Simulation summary

- Si(100)-(2×1), with one Cl on each dimer atom, etch step (*Ge)(*Si)(*SiCl)SiCl + HCl(g) → (*Si)(*SiCl)SiCl2 + *GeH (HCl breaking the Si-Ge back bond; Ge in place of one of the site's Si neighbours), 1.18 nm² cell: HSE06-D3(BJ)//r²SCAN+rVV10 (remark: its k-points omit Γ, so the gap may be too wide) theoretical gap of the thin slab with its surface states (before the step) 1.95 eV, highest occupied level of the slab (before the step, relative to vacuum) -6.48 eV, lowest unoccupied level of the slab (before the step, relative to vacuum) -4.53 eV, theoretical gap of the thin slab with its surface states (at the transition state) 1.94 eV, theoretical gap of the thin slab with its surface states (with the products adsorbed) 2.04 eV
- α-cristobalite SiO2(101) with 4.9 single silanols per nm², etch step (*O)SiF3 + H2S(g) → *OH + SiF3(SH)(g) (H2S breaking the last Si-O back bond; once the site has reacted with 2 HF), 1.63 nm² cell: r²SCAN+rVV10 theoretical gap of the thin slab with its surface states (before the step) 6.63 eV, theoretical gap of the thin slab with its surface states (at the transition state) 5.75 eV, theoretical gap of the thin slab with its surface states (after the step, with any gaseous product gone) 6.62 eV
- a-Si3N4 (NH2 areal density = 4.3 nm⁻², NH areal density = 4.3 nm⁻²), etch step (*N)3Si(NH2) + HCl(g) → (*N)2SiCl(NH2) + *NH (HCl breaking the Si-N back bond), Si site with initial Si-N bond lengths of 1.72, 1.75, 1.77 and 1.77 Å, cleavage of the 1.77 Å bond, 1.16 nm² surface cell: HSE06-D3(BJ)//r²SCAN+rVV10 (remark: one patch of a glass that a learned potential made; one site of one small amorphous model; the surface is metastable, as it has a lower form) theoretical gap of the thin slab with its surface states (before the step) 4.34 eV, highest occupied level of the slab (before the step, relative to vacuum) -5.17 eV, lowest unoccupied level of the slab (before the step, relative to vacuum) -0.83 eV